Computed values

triclinic GaS2 (P-1, #2); r2SCAN+rVV10; energy of formation: -0.56 eV per atom
Sr2TeS (R-3m); DFT (r2SCAN); energy of formation: -2.21 eV per atom
wurtzite MgSe (P63mc); hybrid DFT (HSE06); energy of formation: -1.42 eV per atom [experimental value: MgSe (phase not stated): formation enthalpy = -272.9 kJ/mol]
rhombohedral Pt3Te2 (R32, #155); DFT (r2SCAN); energy of formation: -0.26 eV per atom
tetragonal ZrPd4Au4 (I4/mmm, #139); DFT (r2SCAN); energy of formation: -0.41 eV per atom
orthorhombic PbGa2O4 (Ama2, #40); DFT (r2SCAN); energy of formation: -1.85 eV per atom
trigonal Ti8Al4CN3 (P-3m1, #164); DFT (r2SCAN); energy of formation: -1.16 eV per atom
orthorhombic CsNdZnSe3 (Cmcm, #63); DFT (r2SCAN); energy of formation: -1.65 eV per atom